Computed values

an optimally tuned hybrid (PBE-based) predicts that CaZr(AsO₄)₂ (I4̄m2) has a tuned percentage of short-range HF exchange of 28.8 % and a WF spread Ω for the orbital used to tune the hybrid of 1.98 Å². an optimally tuned hybrid (PBE-based) gives SrCa2O3 (P-3m1) a tuned percentage of short-range HF exchange of 27.3 % and a WF spread Ω for the orbital used to tune the hybrid of 1.27 Å². an optimally tuned hybrid (PBE-based) gives CuHgZnAlTe₄ (I4̄) a tuned percentage of short-range HF exchange of 31.4 % and a WF spread Ω for the orbital used to tune the hybrid of 3.98 Å². an optimally tuned hybrid (PBE-based) gives scandium niobium oxide (ScNb₃O₆) (P6₃22) a tuned percentage of short-range HF exchange of 12.8 % and a WF spread Ω for the orbital used to tune the hybrid of 5.48 Å². an optimally tuned hybrid (PBE-based) gives lanthanum aluminum oxide (LaAlO₃) (I4/mcm) a tuned percentage of short-range HF exchange of 28.2 % and a WF spread Ω for the orbital used to tune the hybrid of 1.33 Å². an optimally tuned hybrid (PBE-based) gives ordered BeGe₀.₅Si₀.₅N₂ (I4̄) a tuned percentage of short-range HF exchange of 27.0 % and a WF spread Ω for the orbital used to tune the hybrid of 1.28 Å². an optimally tuned hybrid (PBE-based) predicts that FrH (Fm-3m) has a tuned percentage of short-range HF exchange of 41.8 % and a WF spread Ω for the orbital used to tune the hybrid of 2.78 Å². an optimally tuned hybrid (PBE-based) gives chalcopyrite AgGaSe2 (I-42d) a tuned percentage of short-range HF exchange of 30.8 % and a WF spread Ω for the orbital used to tune the hybrid of 2.47 Å².